First-principles data

rev-vdW-DF2 run on orthorhombic Se2Si, +1.5% biaxial strain parallel to (100) finished: conduction-band effective mass = 0.61 m_e
GGA-PBEsol run on monoclinic Ge4SSe2Te (Pm, monoclinic), +1% biaxial strain parallel to (001) (remark: doubtful) finished: conduction-band effective mass = 0.22 m_e
r2SCAN+rVV10 run on Ta2O5 (Cm) finished: conduction-band effective mass = 2.39 m_e
GGA-PBEsol run on rhombohedral AlLiO6Sn2 (R3, rhombohedral) finished: conduction-band effective mass = 0.30 m_e
LAK run on monoclinic B4GaP5 (Cm, monoclinic), +1.2% biaxial strain parallel to (001) finished: conduction-band effective mass = 0.32 m_e
GGA-PBE run on Cd5Zn3Te8 (Cm) finished: conduction-band effective mass = 0.06 m_e
GGA-PBEsol run on orthorhombic LaNaO6Ti2 (Amm2, orthorhombic), -2.4% biaxial strain parallel to (010) (remark: doubtful) finished: conduction-band effective mass = 0.59 m_e
r²SCAN run on monoclinic O6SnTi2 (C2, monoclinic), -1% biaxial strain parallel to (001) finished: conduction-band effective mass = 1.87 m_e
GGA-PBE run on rhombohedral Li2MoO6Zr (R3, rhombohedral), under +3% shear between [11-20] and [0001] (remark: doubtful: the result may have an error that comes from the set-up or the analysis) finished: conduction-band effective mass = 1.95 m_e
GGA-PBEsol run on rhombohedral AlO6Y3 (R3, rhombohedral), under uniaxial strain of -1.2% in the [11-20] direction finished: conduction-band effective mass = 0.54 m_e
GGA-PBEsol run on rhombohedral AsLi2O12SbSr6 (R-3, rhombohedral), +1.6% biaxial strain parallel to (11-20) finished: conduction-band effective mass = 0.43 m_e
LDA run on hexagonal Cs2Se (P6_3/mmc, hexagonal), at p = 1 GPa finished: conduction-band effective mass = 0.27 m_e
rev-vdW-DF2 run on monoclinic Al8S3Se3Te2 (Cm, monoclinic) finished: conduction-band effective mass = 0.45 m_e
GGA-PBEsol run on monoclinic O5TaV (Cm, monoclinic), under uniaxial strain of +4.5% in the [100] direction (remark: doubtful) finished: conduction-band effective mass = 3.71 m_e
LDA run on delta-GaSe (P6_3mc, hexagonal), under uniaxial strain of -0.5% in the [11-20] direction finished: conduction-band effective mass = 0.10 m_e [measured: unstrained GaSe (phase not stated): electron mass 1.6 m_e (along c, indirect-gap conduction band minimum)]
GGA-PBE run on SnGeSi2O8 (Immm) finished: conduction-band effective mass = 0.27 m_e
GGA-PBE run on rhombohedral HgPb3S4 (R-3m, rhombohedral) (remark: doubtful) finished: conduction-band effective mass = 0.27 m_e
PBE+D4 run on BaBiO2Cl (Cmcm), -1% biaxial strain in the (001) plane (remark: doubtful) finished: conduction-band effective mass = 0.73 m_e
LDA run on Ga6S3Se2Te, free-standing 2D crystal finished: conduction-band effective mass = 0.18 m_e
GGA-PBEsol run on Mg3Zn4O7 (Imm2), +1.5% shear strain between [010] and [100] finished: conduction-band effective mass = 0.25 m_e
GGA-PBE run on BaSnP2O8 (C2/m), +2.4% uniaxial strain along [001] finished: conduction-band effective mass = 0.70 m_e
GGA-PBEsol run on tetragonal O4TiZr (P4/nbm, tetragonal) finished: conduction-band effective mass = 3.05 m_e
rev-vdW-DF2 run on monoclinic Ge4HfN8Si (C2/m, monoclinic) finished: conduction-band effective mass = 0.17 m_e
GGA-PBE run on monoclinic GeN4SiSn (Pm, monoclinic), (100)-plane biaxial strain: +4.5%, cell clamped out of plane finished: conduction-band effective mass = 0.19 m_e
optB88-vdW run on Al2AsPO8 (P222), -0.8% biaxial strain in the (100) plane finished: conduction-band effective mass = 0.77 m_e
MS2 run on monoclinic Al3As2Ga3Sb4 (Cm, monoclinic), -2.4% biaxial strain parallel to (100) finished: conduction-band effective mass = 0.14 m_e
r²SCAN run on orthorhombic HfO4Sn (Pmma, orthorhombic), -3% biaxial strain parallel to (100) finished: conduction-band effective mass = 0.75 m_e
TASK run on Ge2SSe (Pmn21) finished: conduction-band effective mass = 0.28 m_e
LDA run on tetragonal AsMnNa (P4/nmm, tetragonal), -1.2% biaxial strain parallel to (110) (remark: doubtful: the gap is so narrow that the bands may be inverted) finished: conduction-band effective mass = 1.51 m_e
PBE+D3 run on α-LiNOSi, under uniaxial strain of -3.6% in the [010] direction finished: conduction-band effective mass = 0.49 m_e
AM05 run on tetragonal Pb5STe4 (I4/mmm, tetragonal), (001)-plane biaxial strain: +2%, cell clamped out of plane finished: conduction-band effective mass = 0.19 m_e
GGA-PBEsol run on tetragonal BaO9Sr2Ti3 (P4/mmm, tetragonal), under uniaxial strain of +3% in the [110] direction finished: conduction-band effective mass = 0.55 m_e